Computed values

formula  case  theory  remark  NQCC C_Q for ¹⁷O [MHz]
amorphous Ga-Zn-O with Ga:Zn = 5:1  O atom (bonded to 2 Ga and 1 Zn; 2.60 Å from the defect) at interstitial H (charge +1; as a hydroxyl; nearest metals Ga at 2.4 Å, Zn at 2.6 Å, Ga at 2.6 Å, Zn at 3.1 Å and Ga at 3.1 Å)  LAK on r2SCAN geometries  such values missed their lab check; a learned potential made the glass; includes a lasting rearrangement of the glass  4.34
amorphous In-Ga-O with In:Ga = 3:1  O atom (bonded to 4 In; 4.00 Å from the defect) at an O vacancy (charge +2; the missing O was bonded to 3 In and 1 Ga; nearest metals In at 1.9 Å, In at 2.2 Å, Ga at 2.4 Å, In at 2.6 Å and In at 3.3 Å)  HSE06 on r2SCAN geometries  such values missed their lab check; a learned potential made the glass; the sign means little, as η is near 1  -2.49
amorphous InGaZnO_x (In/Ga/Zn molar ratio 3/1/1)  O atom (bonded to 2 In and 2 Ga; to 2 In and 1 Ga without the defect; 2.86 Å from the defect) at interstitial H (charge -1; as H on metal; nearest metals Zn at 1.6 Å, In at 1.9 Å, In at 3.0 Å, In at 3.4 Å and In at 3.5 Å)  HSE06 on r2SCAN geometries  such values missed their lab check; a learned potential made the glass; usually not the lowest form at this charge  3.15
amorphous Ga-Zn-O with Ga:Zn = 1:2  O atom (bonded to 1 Ga and 3 Zn; 2.85 Å from the defect) at an O vacancy holding one H (charge +1; as H on metal; the missing O was bonded to 1 Ga and 3 Zn; nearest metals Ga at 1.8 Å, Zn at 2.0 Å, Zn at 2.3 Å, Zn at 3.1 Å and Ga at 3.4 Å)  LAK on r2SCAN geometries  such values missed their lab check; a learned potential made the glass; includes a lasting rearrangement of the glass; the sign means little, as η is near 1  -2.89